DFT results

We ran DFT-HSE06 on the (001) face of CaSe2O5 (Pbca) (terminated by O over O, from the bulk band edges) and found that its IP is 7.2 eV. When the (001) face of NiMgO2 (I41/amd) (terminated by NiMgO2 over NiMgO2, from the bulk band edges) is calculated with r2SCAN+U, the IP is 5.2 eV. We ran r2SCAN+U on the (01-12) face of NiBaF6 (R-3m) (terminated by F over 2 F, from the bulk band edges) and found that its IP is 9.3 eV. When the (001) face of ordered Mg0.5Cd0.5SiAs2 (I-4) (terminated by half a layer of As over MgSi, from the bulk band edges) is calculated with DFT-r2SCAN, the IP is 5.5 eV. We ran r2SCAN+rVV10 on the (111) face of rock-salt PbPo (terminated by half a layer of Po over Pb, from the bulk band edges) and found that its IP is 5.0 eV. When the (110) face of Cd4OS3 (Pmn21) (terminated by S over Cd and S, from the bulk band edges) is calculated with DFT-HSE06, the IP is 6.9 eV. When the (11-20) face of CuLa3SiS7 (P63) (terminated by La over LaS, from the bulk band edges) is calculated with DFT-r2SCAN, the IP is 4.1 eV. When the (10-12) face of Mn2SrSb2 (P-3m1) (terminated by Sb over Mn, from the bulk band edges) is calculated with DFT-HSE06, the IP is 4.4 eV. We ran r2SCAN+U on the (110) face of alpha-FeSO4 (terminated by O over S and 2 O, from the bulk band edges) and found that its IP is 8.4 eV. When the (21-30) surface of Cs2NaC6N9 (P63/m) (ending in 0.5 N (out of NaN) over C, 2 N (out of CN2), C, half a plane of N, Cs, C (out of CN2), N, NaN0.5 (out of NaN) and N, from the bulk band edges) is calculated with DFT-HSE06, the IP is 7.2 eV. When the (110) face of GaMg2CuS4 (I-42m) (terminated by CuGaS2 over Mg2S2, from the bulk band edges) is calculated with DFT-r2SCAN, the IP is 5.9 eV. We ran DFT-r2SCAN on the (31-1) surface of Sr2InTaO6 (C2/m) (ending in O over O and O, from the bulk band edges) and found that its IP is 6.8 eV. When the (01-1) face of ordered In0.25Ga1.75O3 (P-1) (terminated by 4 Ga over O, from the bulk band edges) is calculated with DFT-r2SCAN, the IP is 8.2 eV. When the (101) face of CrBa3O5 (I4/mcm) (terminated by half a layer of O over O and Ba, from the bulk band edges) is calculated with r2SCAN+U, the IP is 3.6 eV. We ran DFT-HSE06 on the (10-10) face of Ta2ZnBa3O9 (P-3m1) (terminated by half a layer of BaZnO over 2 O, from the bulk band edges) and found that its IP is 6.0 eV. We ran DFT-HSE06 on the (0001) face of PdZnSrF6 (P312) (terminated by half a layer of ZnPd over 3 F, from the bulk band edges) and found that its IP is 8.0 eV.